First-principles data

C12H4Cl4S4 in P21/c by r²SCAN+D3(BJ)-ATM (remark: doubtful) → hole eff. mass (directional harmonic avg.) 5.564 m_e
Co<sub>8</sub>Ni in I4/mmm by HSE12s (remark: doubtful: it relaxed to a cell whose proportions differ from the given one's by over 8%) → magnetic moment 2.00 Bohr magnetons per atom
C<sub>4</sub>H<sub>7</sub>BrINTe<sub>2</sub> in Cc, +2% uniaxial deformation along [001] by HSE06 → unit cell dimension a 18.82 Å, b-axis lattice constant 6.528 Å, c-axis lattice parameter 13.61 Å, density ρ 2.930 g cm⁻³, mean nearest-neighbor separation 1.471 Å, d<sub>min</sub>(H–first shell) 1.085 Å
V4CdO10 in Amm2 by PBEsol (remark: without LO-TO splitting) → ω<sub>max</sub>(Γ) 1074 1/cm